According to rev-vdW-DF2, adsorbed SiCl2 on Rh(111) with preadsorbed CO at 7.9 per nm² (in-plane cell area 1.01 nm²) has a closest Cl(ads)–Rh(surf) contact of 2.57 Å, a closest Si(ads)–Rh(surf) contact of 2.28 Å and a maximum Cl–Si bond distance in the adsorbate of 2.13 Å.